Simulation summary

PET-MAD-S 1.6 (machine-learned potential) run on tetragonal HfSi₄C₅ [I4̄, No. 82] finished: shear modulus (Hill average) = 117.5 GPa, Young's modulus (Hill average) = 295.8 GPa, elastic constant C11 = 335.0 GPa, elastic constant C12 = 122.8 GPa, elastic constant C13 = 149.5 GPa, elastic constant C33 = 320.2 GPa
PBE run on tetragonal PbSnSe₂ [P4/mmm, No. 123] (remark: doubtful) finished: shear modulus (Hill average) = 28.31 GPa, Young's modulus (Hill average) = 70.94 GPa, elastic constant C11 = 83.54 GPa, elastic constant C12 = 47.70 GPa, elastic constant C13 = 11.83 GPa, elastic constant C33 = 121.1 GPa